Crystal & Symmetry & System & Method & Remark & Result \\
\hline
LaTl5S4 & C2/m & (110) surface, 8.1 Å film & PBEsol & - & surface energy per unit area 0.40 J m-2 \\
Cd3S2Te & Imm2 & (010) slab, film thickness 19.3 Å & LDA & doubtful: it includes the strain energy of another functional's geometry & surface energy per unit area 0.49 J m-2 \\
ordered Sn0.5Ge0.5Se2 & P1 & - & WC & doubtful: it includes the strain energy of another functional's geometry & enthalpy of mixing ΔH_mix from the Fdd2 end members GeSe2 and SnSe2 3.917 meV/atom \\
CaZnO2 & Pnma & - & B1WC & - & calculated largest eigenvalue gap in the neighborhood of the Fermi level 3.534 eV; calculated energy of the lowest unoccupied state relative to the highest occupied state 3.534 eV \\
Rh2NiAl & Fm-3m & - & PBEsol & - & density of states N(E) averaged over approximately EF ± 0.4 eV 1.073 states/eV per atom; spin polarization near the Fermi level -40.35 %; largest local magnetic moment (spin contribution) 0.832 μB \\
Ge2Si & P-3m1 & - & r2SCAN & - & V/N 21.8 Å³ per atom \\
MgMnZn6 & Amm2 & (010) slab, film thickness 12.4 Å & HSE06 & - & net spin moment 0.45 μ_B/atom \\
AgBi2Se3Cl & P2_1/m & (010) slab, film thickness 8.2 Å & HSE06 & - & calculated band gap 1.54 eV \\
LiBeAs & P6_3mc & (11-20) slab, film thickness 7.7 Å & PBEsol & - & electron affinity χ 3.14 eV \\
Mn2Fe3Ni2 & C2/m & (100) slab, film thickness 9.9 Å & PBEsol & not the ground state; doubtful & net spin moment 0.75 μ_B/atom \\
ZrNbMn4 & P-3m1 & (10-10) slab, film thickness 12.5 Å & r2SCAN+rVV10 & doubtful: it includes the strain energy of another functional's geometry & surface energy per unit area 2.37 J m-2 \\
ordered W0.25Mo0.75Se1.75Te0.25 & Pm & neutral molybdenum vacancy defect (next to 6 Se), supercell size: 24 atoms & LDA & - & largest local magnetic moment (spin contribution) 0.007 μB \\
NaAgMnTe2 & P3m1 & tellurium-site arsenic (next to 1 Ag and 3 Mn), 1 out of 12 & r2SCAN & not the ground state & calculated largest eigenvalue gap in the neighborhood of the Fermi level 0.831 eV; calculated energy of the lowest unoccupied state relative to the highest occupied state 0.000 eV \\
LaY3Te4 & Cmmm & neutral yttrium vacancy defect (site 1 of 2), supercell size: 48 atoms & r2SCAN & - & mean outward displacement of first-shell atoms from the defect site -0.074 Å; greatest distance moved by any host atom 0.080 Å \\
ordered GaP0.75Sb0.25 & Amm2 & antimony-site tellurium, 1 out of 4 & HSE06 & doubtful: it includes the strain energy of another functional's geometry & substitutional energy 0.53 eV \\
Zr2Ni2P3 & P-1 & Al substituting for Ni (site 1 of 2), 1 in 8 & HSE06 & - & density of states N(E) averaged over approximately EF ± 0.4 eV 0.267 states/eV per atom \\
MgTiRh4Zn2 & P4/mmm & zinc-site aluminum (site 1 of 2), 1 out of 8 & HSE06 & - & density of states N(E) averaged over approximately EF ± 0.4 eV 0.271 states/eV per atom \\
MgYNi2Si2 & P-3m1 & (10-10) slab, film thickness 17.4 Å & SCAN+rVV10 & - & work function φ 4.78 eV \\
Ca5Mg3C16 & Fmmm & - & PBEsol & - & ΔEf 0.26 eV/atom \\
SnBiSe3 & R-3 & - & r2SCAN0 & - & median ħω of optical transitions 4.613 eV \\
Cs2TaBr2I4 & C2/m & (110) slab, film thickness 19.3 Å & PBEsol & - & surface energy per unit area 0.07 J m-2 \\
SrAuGa2Sn & Imm2 & (010) slab, film thickness 9.3 Å & mBEEF & - & work function φ 3.98 eV \\
ordered PbSe0.75Te0.25 & Imm2 & - & PET-MAD-S 1.6 (machine-learned potential) & - & ΔEf -0.62 eV/atom \\
MgHf4N5 & I4/m & - & AM05 & - & density of states N(E) averaged over approximately EF ± 0.4 eV 0.205 states/eV per atom \\